Computed values

tetragonal In3P2As [I-4m2, #119] by r²SCAN => lowest optical phonon at the zone centre (negative if imaginary) 57.42 cm⁻¹